First-principles data

r2SCAN predicts that Nb2CoRh [P4/mmm, tetragonal] has a formation energy of -0.24 eV/atom.
r2SCAN+rVV10 gives K2Al2Si3S10 [Fdd2, orthorhombic] a formation energy of -1.12 eV/atom.
r2SCAN predicts that Ca2Rh3ZnAs4 [P-4m2, tetragonal] has a formation energy of -0.74 eV/atom.
r2SCAN+rVV10 gives C30H28O4S4 [P-1, triclinic] a formation energy of -0.10 eV/atom.
r2SCAN gives V5Ru6As [Immm, orthorhombic] a formation energy of -0.31 eV/atom.
r2SCAN predicts that CsBiGeO4 [P2_1/m, monoclinic] has a formation energy of -1.68 eV/atom.
r2SCAN predicts that La2CuAu3Si4 [P-4m2, tetragonal] has a formation energy of -0.63 eV/atom.
r2SCAN predicts that YbNbF7 [P21/m] has a formation energy of -3.69 eV/atom.
r2SCAN gives Sr3InSn3 [C2/m, monoclinic] a formation energy of -0.69 eV/atom.
r2SCAN+rVV10 gives TlErGeBr6 [P312, trigonal] a formation energy of -1.33 eV/atom.
r2SCAN predicts that Nb12RhAu3 [Pmmm, orthorhombic] has a formation energy of -0.18 eV/atom.
r2SCAN+rVV10 gives SrCuCrTe3 [P2_1/m, monoclinic] a formation energy of -0.85 eV/atom.